DFT results

[mBJ] PbSnCdSe3 (space group P21/m): CBM effective mass = 0.33 m_e
[LDA] TlLaSe2 (space group No. 166): CBM effective mass = 0.95 m_e
[WC] Li3AuCl4 (space group R3m): CBM effective mass = 0.64 m_e
[EV93] CaTiGe2O7 (space group C2) (remark: doubtful): CBM effective mass = 3.20 m_e